Calculated properties

At the r2SCAN meta-GGA level, zinc aluminum gallium selenide (Zn₂AlGa₃Se₈) in No. 166 shows a mean atomic volume of 21.6 Å3/atom.
At the r2SCAN+D3(BJ)-ATM+SOC level, a sheet of SiSbSe3 in R-3 (2 layers) shows a hole effective mass (harmonic mean over directions) of 0.856 m_0.
At the HSEsol level, the La-Ni-Ga compound LaNi₂Ga in No. 166 shows a computed band gap of 0.00 eV.
At the HSE06 hybrid DFT level, the (10-10) surface plane of Cr₃Fe₃GeAs₂ in No. 189 (20.4 Å thick film) shows a total magnetic moment per atom of 1.90 μ_B/atom.
According to PET-MAD-S 1.6+D3(BJ) (machine-learned potential), palladium vanadium sulfide (Pd₃V₂S₈) in No. 164 (remark: doubtful: it relaxed to a cell whose proportions differ from the given one's by over 8%; without LO-TO splitting) has a top zone-centre optical mode of 532 cm^-1.
At the optB88-vdW level, a zinc substitutional on platinum (site 1 of 2) in V-Rh-Pt compound V₅RhPt₄ in No. 123 (25% Zn-doped) shows a N(E) within ~0.4 eV of E_F of 0.906 states/eV per atom.
At the HSE12 level, the (110) surface plane of Mn-Pd-Al compound MnPd₃Al₄ in No. 123 (10.5 Å thick film) (remark: doubtful: it includes the strain energy of another functional's geometry) shows a surface formation energy of 1.15 J/m2.
At the r2SCAN+rVV10 level, the (11-20) surface plane of lead cadmium tin sulfide (PbCdSnS₃) in No. 156 (6.0 Å thick film) shows a CBM depth below vacuum of 4.25 eV.